Computed values

LaPt2Al2 (space group I4/mmm) by PBEsol -> density of states N(E) averaged over approximately EF ± 0.2 eV 0.645 states/eV per atom, isotropic shear modulus μ (Hill approximation) 23.76 GPa, VRH-averaged elastic modulus E 67.08 GPa, elastic stiffness coefficient c11 153.1 GPa, elastic stiffness coefficient c12 106.8 GPa, elastic stiffness coefficient c13 113.5 GPa
CuYGe (space group P6_3mc) by HISS -> elastic stiffness coefficient c33 63.25 GPa, elastic stiffness coefficient c44 70.29 GPa, Poisson's ratio (Voigt–Reuss–Hill average) 0.236, isotropic aggregate VP 4.757 km s⁻¹, transverse acoustic velocity vT in polycrystalline form 2.795 km s⁻¹, Debye characteristic temperature from elastic data 345.1 K
Ag2Pd3Zn (space group P4/mmm) by r²SCAN -> ρλ figure of merit for c-axis transport 13.21 10⁻¹⁶ Ω m²
hydrogen (space group P6_3/mmc), at 4 GPa by r²SCAN+D3(BJ) (remark: without LO-TO splitting) -> highest optical phonon frequency at Γ 4491 cm-1
Sc3Ag2Zn (space group P4/mmm) by PBEsol -> heat of formation -0.33 eV per atom
AuAg4In (space group P3m1) by AM05 (remark: doubtful) -> density of states N(E) averaged over approximately EF ± 0.2 eV 0.263 states/eV per atom
ordered Hf0.2Zr0.8Se2 (space group P-3m1), +3% [11-20] uniaxial strain by r²SCAN+rVV10 -> lowest q = 0 optical phonon frequency ν_opt (minus sign if imaginary) 13.24 cm-1
Ba2ZnGa (space group P4/mmm) by PET-OMat-S (machine-learned potential) -> bulk modulus K 23 GPa